Crystal, Space group, Functional, Result
anti-NiAs-type NNb, -, PET-OMAD-S (machine-learned potential), ΔE relative to the WZ phase -457.9 meV/atom
hexagonal Cr3Pt, "P63/mmc, No. 194", r²SCAN, a-axis lattice constant 5.371 Å; c 4.017 Å; density ρ 11.62 g/cm3; mean distance to the closest neighbouring atom 2.455 Å; min. NN distance for Pt 2.644 Å